Calculated properties

A15 trivanadium silicide (No. 223), Hf_V center, sublattice concentration 1/24; LAK (remark: doubtful: it includes the strain energy of another functional's geometry); substitutional energy: 1.30 eV
C1 Ge7 (No. 215), As_C center, sublattice concentration 1/4; PBE; substitutional energy: -2.42 eV
C2 Hf1 Si1 (No. 36), Sb_Si center, (10-10) biaxial strain ε_∥ = +1.5% (ordered-cell indexing), 1 of 8 sublattice sites; PET-MAD-S 1.6 (machine-learned potential); substitutional energy: 1.86 eV
rock-salt silver bromide, Se_Br center, sublattice concentration 1/16; PBEsol; substitutional energy: 1.01 eV
Mo1 Pt4 Si6 Ta1 (No. 6), As_Si center (site 3 of 6), sublattice concentration 1/12; SCAN (remark: doubtful: it includes the strain energy of another functional's geometry); substitutional energy: 0.90 eV
Cd2 Mg1 O4 Zn1 (No. 156), Sb_Mg center, sublattice concentration 1/4; r2SCAN (remark: doubtful: it includes the strain energy of another functional's geometry); substitutional energy: 4.19 eV
lanthanum oxide (La2O3) (No. 191), F_O center, sublattice concentration 1/18; r2SCAN; substitutional energy: -0.45 eV
In1 N4 Sc3 (No. 47), C_N center (site 3 of 5), sublattice concentration 1/16; r2SCAN; substitutional energy: 3.63 eV
BaPtP (P213), S substituting for P, 1 in 8; r2SCAN+rVV10 (remark: doubtful: it includes the strain energy of another functional's geometry); substitutional energy: -0.13 eV
C2 Ge1 Si1 (No. 156), N_C center (next to 3 Si), sublattice concentration 1/18; PBE+D3 (remark: doubtful: it includes the strain energy of another functional's geometry); substitutional energy: 0.14 eV
F1 Li2 (No. 164), B_F center, sublattice concentration 1/9; PBE; substitutional energy: 7.51 eV
GaAl2 (P-3m1), Ge substituting for Ga, 1 in 9; PBE+D3(BJ) (remark: doubtful: it includes the strain energy of another functional's geometry); substitutional energy: 0.15 eV
Al4 As2 Ga2 P1 Sb3 (No. 6), Sn_Ga center (next to 1 As, 1 P and 2 Sb), sublattice concentration 1/4; PBE (remark: doubtful: it includes the strain energy of another functional's geometry); substitutional energy: 1.07 eV
C2 Ge1 Si9 (No. 8), Al_Si center (site 4 of 9), sublattice concentration 1/18; optB88-vdW; substitutional energy: 0.07 eV
xenotime yttrium phosphate (No. 141), N_O center, sublattice concentration 1/24; LDA (remark: doubtful: it includes the strain energy of another functional's geometry); substitutional energy: 5.15 eV
Ca1 Sb2 Zn2 (No. 164), Bi_Ca center, sublattice concentration 1/6; PBE; substitutional energy: 2.97 eV